Computed values

Task: estimate the r2SCAN result for an atomically thin sheet of In3Al3Se4S2 (remark: doubtful).
Answer: ionization energy 6.39 eV

Q: What does PBE+D3(BJ) give for indium gallium sulfide (InGaS2) (space group P6_3mc, no. 186)?
A: The lowest ω_opt(Γ) (< 0 if imaginary) is 21.72 1/cm.

Task: estimate the PBEsol result for Al substituting for In in Pt5InP (space group P4/mmm) (1 in 4) (remark: doubtful: it includes the strain energy of another functional's geometry).
Answer: energy of substitution -1.29 eV

Q: What does WC give for titanium monosilicide (space group Cmmm, no. 65)?
A: The density of states N(E) averaged over approximately EF ± 0.2 eV is 0.538 states/eV per atom.

Q: What does HSE06@PBE give for ditantalum pentoxide(110) (space group Cmmm, no. 65) (3.7-Å-thick slab)?
A: The theoretical Eg is 4.74 eV.
In experiments on bulk Ta2O5 (phase not stated), the band gap is 4.0 eV (approximate).

Task: estimate the PBE result for a phosphorus atom occupying a carbon lattice site (P_C) (next to 4 Nb and 2 Sc) in Nb2Sc2BC (space group Cm, no. 8) (1-in-4 replacement).
Answer: lattice parameter a 11.46 Å, b-axis length 6.533 Å, cell length c 6.629 Å, mean distance between the dopant and its 6 nearest neighbours 2.464 Å and change in average atomic volume 3.066 %

Task: estimate the r2SCAN result for the (010) facet of lead tin sulfide (PbSnS2) (space group Amm2, no. 38) (6.1-Å-thick slab).
Answer: EA 3.93 eV

Task: estimate the LDA result for PtZrS2Se2 (space group P3m1, no. 156).
Answer: density of states N(E) averaged over approximately EF ± 0.4 eV 0.142 states/eV per atom

Q: What does PBEsol give for the (010) facet of cadmium lead oxide (CdPbO2) (space group P2_1/m, no. 11) (8.0-Å-thick slab)?
A: The avg. NN distance rNN is 2.118 Å, the slab thickness between the outermost nuclei is 5.687 Å and the smallest interatomic separation is 2.021 Å.

Task: estimate the PET-OMat-S (machine-learned potential) result for a bismuth atom occupying a tin lattice site (Bi_Sn) in tin germanide (SnGe7) (space group P3m1, no. 156) (1-in-4 replacement).
Answer: energy of substitution 0.63 eV

Q: What does PBE give for the (001) facet of manganese vanadium oxide (MnVO4) (space group P2_1/c, no. 14) (4.9-Å-thick slab)?
A: The EA is 5.53 eV.

Task: estimate the LDA result for an atomically thin sheet of diantimony trisulfide (space group R-3m, no. 166) (number of layers: 1).
Answer: energy of cleavage 0.30 J/m^2

Q: What does r2SCAN give for the (110) facet of tiemannite (mercury(II) selenide) (19.9-Å-thick slab)?
A: The ionization energy is 5.51 eV.
In the lab, HgSe (F-43m) shows an ionisation energy of 5.8 eV (photoelectric threshold).

Q: What does PBEsol give for Mo substituting for W (site 4 of 4) in W4S7Te (space group P3m1) (1 in 12) (remark: doubtful: it includes the strain energy of another functional's geometry)?
A: The energy of substitution is -0.16 eV.

Task: estimate the r2SCAN result for a neutral helium interstitial defect (He_i) in Si6Ge5C (space group Cm, no. 8) (supercell size: 36 atoms).
Answer: largest displacement magnitude among host-lattice atoms 0.067 Å

Q: What does PBEsol give for a neutral C vacancy (next to 6 Zr) in Zr3MoC4 (space group R-3m) (32-atom cell, from the pure elements)?
A: The defect formation enthalpy ΔHf is 1.10 eV.

Q: What does PBE give for B2 CoHf (remark: not the ground state)?
A: The mean Fermi speed is 3.666 10⁵ m/s.

Task: estimate the PBE+D3(BJ) result for a sheet of WMoSe4 (space group Pmmn) (1 layer).
Answer: avg. NN distance rNN 2.534 Å, vertical height h between the lowest and highest atoms 3.363 Å, lattice parameter a 3.286 Å and b-axis length 5.692 Å

Q: What does PBEsol give for the (111) facet of GdTl3 intermetallic (space group Pm-3m, no. 221) (5.5-Å-thick slab)?
A: The magnetization M is 1.90 μ_B/atom.

Task: estimate the PBE result for dilithium cuprate(010) (space group Immm, no. 71) (3.7-Å-thick slab).
Answer: EA 2.85 eV

Q: What does optB88-vdW give for the (100) surface of HfZr2Ti3N6 (space group C2/m) (14.0 Å film) (remark: doubtful: it includes the strain energy of another functional's geometry)?
A: The surface energy per unit area is 2.90 J/m^2.

Task: estimate the LDA result for an atomically thin sheet of platinum palladium sulfide (PtPdS4) (space group P2/m, no. 10) (thickness of 2 layers).
Answer: EA 5.52 eV

Q: What does PBE give for TaAg2SbO6 (space group R-3, no. 148)?
A: The average high-frequency dielectric constant is 5.868 and the directionally averaged long-wavelength refractive index is 2.422.

Q: What does PBEsol give for luzonite-type Ga3InP4?
A: The V/N is 21.4 Å³ per atom.